First-principles data

PBEsol predicts that an isolated Fe adatom at the A-type step (square microfacet) of Zn(0001) (remark: the same calculation in r2SCAN+rVV10 missed its lab check on barriers; the adatom is metastable, as it's lower once it enters or rearranges the surface; it may sink or react before it hops; probably depends on the cell's size) has an activation energy for hopping down over the step edge, starting at the upper edge of 0.331 eV and a step-descent barrier by exchange, from the upper step edge of 0.000 eV.